Calculated properties

r²SCAN-D4//ωB97X-D3(BJ) run on gaseous CoH2Cl, name: chlorodihydridocobalt (remark: not checked against measurements; a ground state's spin is unsure; a species has a lower, rearranged form) finished: adiabatic ionization energy (the cation is rearranged) = 7.25 eV, vertical electron affinity = 1.77 eV, adiabatic electron affinity = 3.08 eV